crystal & symmetry & system & functional & remark & result \\
\hline
zircon-type hafnium orthosilicate & - & Pb_Hf defect, chemical potentials referenced to the elemental phases & r²SCAN with HSE06 band edges & not checked against measurements & formation energy with Fermi level in mid gap 9.48 eV; most stable charge with Fermi level in mid gap -1 e \\
tetragonal hafnia & - & Ag_Hf defect, under the most favourable growth conditions for the dopant, Δμ_Ag = 0 eV and Δμ_Hf = -9.07 eV relative to the elemental phases & r²SCAN with HSE06 band edges & not checked against measurements & formation energy with Fermi level in mid gap 0.52 eV \\
rutile germania & - & W_Ge defect, chemical potentials referenced to the elemental phases & r²SCAN with HSE06 band edges & not checked against measurements & formation energy with Fermi level in mid gap -1.12 eV; most stable charge with Fermi level in mid gap 1 e \\
LiNbO3-type lithium tantalate & - & Bi_Li defect, chemical potentials referenced to the elemental phases & rev-vdW-DF2 with HSE06 band edges & not checked against measurements & formation energy with Fermi level in mid gap 2.93 eV; most stable charge with Fermi level in mid gap 2 e \\
cubic Sc2O3 & Ia-3 & interstitial Mo, with the pure elements as reservoirs & rev-vdW-DF2 with HSE06 band edges & a lower state may be missing; not checked against measurements & formation energy with Fermi level in mid gap 3.75 eV; most stable charge with Fermi level in mid gap 1 e \\
indium aluminum phosphide (InAlP2) & P-4m2, #115 & Sb_Al defect, chemical potentials referenced to the elemental phases & r²SCAN with HSE06 band edges & not checked against measurements & formation energy with Fermi level in mid gap 3.14 eV; most stable charge with Fermi level in mid gap 1 e \\
rhombohedral Bi2Se3 & R-3m & La on Bi's site, with the pure elements as reservoirs & HSE06 & a hybrid suits this metal reservoir poorly; not checked against measurements & formation energy with Fermi level in mid gap -4.34 eV; most stable charge with Fermi level in mid gap 0.00 e; formation energy with Fermi level at valence band top (charge 0) -4.34 eV \\
rhombohedral BaTiO3 & R3m & K on Ti's site, with the pure elements as reservoirs & rev-vdW-DF2 with HSE06 band edges & not checked against measurements & formation energy with Fermi level in mid gap 8.55 eV; most stable charge with Fermi level in mid gap -3 e \\
luzonite-type AlGa3As4 & - & Sb_Ga defect, ordered alloy, chemical potentials referenced to the elemental phases & rev-vdW-DF2 with HSE06 band edges & not checked against measurements & formation energy with Fermi level in mid gap 2.38 eV; most stable charge with Fermi level in mid gap 1 e \\
stibnite antimony sulfide & Pnma, #62 & Na_Sb defect, 4c site, 6 sulfur neighbours, average distance 2.84 Å, chemical potentials fixed at the pure-element values & r²SCAN+rVV10 with HSE06 band edges & a lower state may be missing; not checked against measurements & formation energy with Fermi level in mid gap -1.58 eV; most stable charge with Fermi level in mid gap -2 e \\
boron nitride (BN) & F-43m, #216 & Sc_B defect, chemical potentials referenced to the elemental phases & rev-vdW-DF2 with HSE06 band edges & not converged with the cell's size; not checked against measurements & formation energy with Fermi level in mid gap 5.84 eV; most stable charge with Fermi level in mid gap 0.00 e \\
magnesium zinc selenide (MgZn3Se4) & P-43m, #215 & Nb_Zn defect, ordered alloy, chemical potentials referenced to the elemental phases & HSE06 & a hybrid suits this metal reservoir poorly; not checked against measurements & formation energy with Fermi level in mid gap 1.42 eV; most stable charge with Fermi level in mid gap 1 e; formation energy with Fermi level at valence band top (charge +3) -0.60 eV; formation energy with Fermi level at valence band top (charge +2) -0.53 eV; formation energy with Fermi level at valence band top (charge +1) 0.10 eV; formation energy with Fermi level at valence band top (charge 0) 2.41 eV \\
MgZnO2 & Pmc21 & Ag on Zn's site, an ordered alloy, with the pure elements as reservoirs & rev-vdW-DF2 with HSE06 band edges & not checked against measurements & formation energy with Fermi level in mid gap 4.20 eV; most stable charge with Fermi level in mid gap 0.00 e \\
magnesium zinc selenide (MgZnSe2) & P-4m2, #115 & Ti_Mg defect, ordered alloy, chemical potentials referenced to the elemental phases & HSE06 & a hybrid suits this metal reservoir poorly; not checked against measurements & formation energy with Fermi level in mid gap 0.48 eV; most stable charge with Fermi level in mid gap 1 e; formation energy with Fermi level at valence band top (charge +2) -1.50 eV; formation energy with Fermi level at valence band top (charge +1) -0.99 eV; formation energy with Fermi level at valence band top (charge 0) 0.80 eV \\
zircon-type ZrSiO4 & - & Mg_i defect, chemical potentials referenced to the elemental phases & r²SCAN with HSE06 band edges & a lower state may be missing; not checked against measurements & formation energy with Fermi level in mid gap -0.51 eV; most stable charge with Fermi level in mid gap 2 e \\
Al8SbAs7 & F-43m, #216 & Li_Al defect, ordered alloy, 16e, As×4 at 2.48 Å on average, atoms exchanged with elemental reservoirs & HSE06 & not checked against measurements & formation energy with Fermi level in mid gap 1.39 eV; most stable charge with Fermi level in mid gap -2 e; formation energy with Fermi level at valence band top (charge -1) 2.63 eV; formation energy with Fermi level at valence band top (charge -2) 3.05 eV \\
Al2SbAs & P-4m2, #115 & Si_Sb defect, ordered alloy, chemical potentials referenced to the elemental phases & HSE06 & not checked against measurements & formation energy with Fermi level in mid gap 1.05 eV; most stable charge with Fermi level in mid gap -1 e; formation energy with Fermi level at valence band top (charge 0) 1.49 eV; formation energy with Fermi level at valence band top (charge -1) 1.73 eV \\
Mg3CdTe4 & P-43m & Ti on Mg's site, an ordered alloy, with the pure elements as reservoirs & HSE06 & a hybrid suits this metal reservoir poorly; not checked against measurements & formation energy with Fermi level in mid gap 0.78 eV; most stable charge with Fermi level in mid gap 0.00 e; formation energy with Fermi level at valence band top (charge +2) -0.45 eV; formation energy with Fermi level at valence band top (charge +1) -0.33 eV; formation energy with Fermi level at valence band top (charge 0) 0.78 eV \\
zinc-blende CdTe & F-43m & Ca on Cd's site, with the pure elements as reservoirs & r²SCAN+rVV10 with HSE06 band edges & not checked against measurements & formation energy with Fermi level in mid gap -1.87 eV; most stable charge with Fermi level in mid gap 0.00 e \\
indium aluminum phosphide (InAl3P4) & P-43m, #215 & Ni_In defect, ordered alloy, chemical potentials referenced to the elemental phases & HSE06 & a hybrid suits this metal reservoir poorly; not checked against measurements & formation energy with Fermi level in mid gap 0.97 eV; most stable charge with Fermi level in mid gap -1 e; formation energy with Fermi level at valence band top (charge 0) 1.58 eV; formation energy with Fermi level at valence band top (charge -1) 2.17 eV; formation energy with Fermi level at valence band top (charge -2) 4.34 eV \\
rhombohedral antimony(III) telluride & R-3m, #166 & Sc_Sb defect, chemical potentials referenced to the elemental phases & r²SCAN+rVV10 with HSE06 band edges & an unsure finite-size correction; not checked against measurements & formation energy with Fermi level in mid gap -3.16 eV; most stable charge with Fermi level in mid gap 0.00 e \\
rhombohedral yttrium oxyfluoride & - & Ni_Y defect, chemical potentials referenced to the elemental phases & rev-vdW-DF2 with HSE06 band edges & not checked against measurements & formation energy with Fermi level in mid gap 8.64 eV; most stable charge with Fermi level in mid gap -1 e \\
rock-salt lead(II) selenide & Fm-3m, #225 & Br_Se defect, chemical potentials referenced to the elemental phases & rev-vdW-DF2 with HSE06 band edges & not checked against measurements & formation energy with Fermi level in mid gap -0.29 eV; most stable charge with Fermi level in mid gap 1 e \\
sphalerite zinc telluride & - & Er_Zn defect, chemical potentials referenced to the elemental phases & r²SCAN+rVV10 with HSE06 band edges & the guest's 4f shell is frozen; not checked against measurements & formation energy with Fermi level in mid gap -0.81 eV; most stable charge with Fermi level in mid gap 1 e \\